Calculated properties

With r²SCAN, we obtain for Ni3V2S8 [Pbam] an energy separation ΔE to the next valence band of 0.00 eV. Calculations on CuAu<sub>2</sub>Zn [I4/mmm, no. 139] with r²SCAN yield an imaginary part of the dielectric constant due to interband transitions at 3 eV of 7.8 and an imaginary part of the dielectric constant due to interband transitions at 5 eV of 4.9. With r²SCAN, we obtain for CrFe<sub>14</sub>Ga [Cmmm, no. 65] a magnetic moment per atom of 2.09 Bohr magnetons per atom. With r²SCAN, we obtain for Pr2Fe17C3 [R-3m] a principal EFG component V<sub>zz</sub> at the C site of 0.95 ×10²¹ V/m² and an EFG asymmetry parameter η at the C site of 0.04.